Calculated properties

Ge2NCl (Pmn21) was studied in PBE, where its calculated VBM–CBM gap equals 0.78 eV.
Within PBE, tetragonal ScOBiS2 (P4/nmm) is found to have a hole conductivity effective mass (directional harmonic mean) of 0.169 mₑ.
hexagonal ReVS2Te2 (P-6m2) was studied in PBE+D3(BJ), where its N(E) within ~0.2 eV of EF equals 0.533 states/eV per atom.
tetragonal AlNaSi (P4/nmm) (on the lattice of NaAlGe) was studied in PBE (remark: doubtful), where its N(E) within ~0.2 eV of EF equals 0.131 states/eV per atom.
monoclinic GaScYN3 (C2/m) was studied in optB88-vdW, where its conduction-band effective mass equals 0.39 mₑ.
GdB6 (Pm-3m) was studied in PBE (remark: doubtful), where its N(E) within ~0.2 eV of EF equals 0.114 states/eV per atom and its spin polarization near the Fermi level equals 7.35 %.
orthorhombic LiNaO8Cl2 (Amm2) (+2.4% biaxial strain in the (100) plane, other dimensions held) was studied in PET-OMat-S (machine-learned potential), where its energy relative to the unstrained structure equals 1.711 meV atom⁻¹ and its ⟨σ∥⟩ (tension positive) equals 0.720 GPa.
tetragonal SnSiO4 (I-4) (on the lattice of GeSiO4) was studied in MACE-MPA-0+D3(BJ) (machine-learned potential), where its single-crystal elastic constant C44 equals 7.97 GPa, its VRH Poisson's ratio equals 0.394, its longitudinal sound velocity vl (polycrystalline) equals 2.878 km s⁻¹, its S-wave velocity of the polycrystalline material equals 1.202 km s⁻¹ and its Debye temperature from elastic constants equals 162.7 K.
Within HSE06@PBE, tetragonal Zn2SSe (P-4m2) is found to have a calculated smallest valence-to-conduction band gap at the same k-point of 2.680 eV.
Within GFN1-xTB (tight binding), a two-dimensional (2D) nanosheet of ZrSSe (+1.6% biaxial strain in its plane) is found to have a conduction-band effective mass of 1.19 mₑ.
Rb3TaNb2O9 (Cm) (on the lattice of K3TaNb2O9) was studied in PBEsol, where its mean NN distance equals 2.097 angstrom and its average nearest-neighbor distance at the 12-coordinate Rb site equals 2.827 angstrom.
Within SevenNet-l3i5 (machine-learned potential), face-centered cubic palladium is found to have a Voigt–Reuss–Hill shear modulus of 53.12 GPa, an E_Hill of 144.0 GPa, a single-crystal elastic constant C11 of 203.9 GPa, a single-crystal elastic constant C12 of 147.3 GPa, a single-crystal elastic constant C44 of 80.79 GPa and a VRH Poisson's ratio of 0.355. Measurements on Pd (Fm-3m) find a shear modulus of 44.1 GPa (polycrystal, 293 K), a Young's modulus of 112 GPa (fcc, 298 K), a C11 of 222.13 GPa (single crystal, 293 K, ultrasonic), a C12 of 176.1 GPa (0 K, adiabatic), a C44 of 71.73 GPa (cubic, single crystal, 300 K) and a Poisson's ratio of 0.393 (polycrystal, 291 K, pure, cast).